Computed values

Crystal; System; Theory; Remark; Result
fcc Al(100) with a thin melt-quenched SiO2 overlayer; layer areal density 40 atoms/nm², average of 2 samples, 128 Å² in-plane cell; LAK + Boltzmann transport; "the same calculation in r2SCAN missed its lab check; a learned potential made the layer"; "diffuseness 1 - p of electron scattering (share of drift momentum lost, 0 if specular) 0.763; added resistivity times thickness per surface of a thick film 8.84 μΩ cm nm"
hcp Ru(11-20) roughened by 0.5 monolayer of its own atoms on random lattice sites; 2-sample average, 80 Å² lateral cell; r2SCAN + Boltzmann transport; this method missed its lab check; "diffuseness 1 - p of electron scattering (share of drift momentum lost, 0 if specular) 0.809; added resistivity times thickness per surface of a thick film (averaged over current directions) 6.23 μΩ cm nm; added resistivity times thickness per surface of a thick film (current along [0001]) 3.35 μΩ cm nm; added resistivity times thickness per surface of a thick film (current along [1-100]) 9.11 μΩ cm nm"
Al-terminated CsCl-type RuAl(100) with 16.1 O atoms per nm², deposited at random and annealed; 2-sample average, 142 Å² lateral cell; r2SCAN + Boltzmann transport; "this method missed its lab check on pure metals; a wider cell would probably scatter more"; "diffuseness 1 - p of electron scattering (share of drift momentum lost, 0 if specular) 0.451; added resistivity times thickness per surface of a thick film 3.76 μΩ cm nm"
Al-terminated θ-CuAl2(100) surface with one C adatom per supercell; surface termination: first layer 1.09 Å above second layer ((Al)), surface unit cell area 115 Å²; PBEsol + Boltzmann transport; "the same calculation in r2SCAN missed its lab check on pure metals; the bare face reconstructs in this cell; includes a change of the whole surface's reconstruction"; "diffuseness 1 - p of electron scattering (share of drift momentum lost, 0 if specular) 0.671; added resistivity times thickness per surface of a thick film (averaged over current directions) 9.48 μΩ cm nm; added resistivity times thickness per surface of a thick film (current along [001]) 7.87 μΩ cm nm; added resistivity times thickness per surface of a thick film (current along [010]) 11.07 μΩ cm nm; diffuse-scattering cross-section per defect 23.7 Å²; rise in resistivity times thickness over the clean surface's, scaled to one defect per nm² 3.35 μΩ cm nm"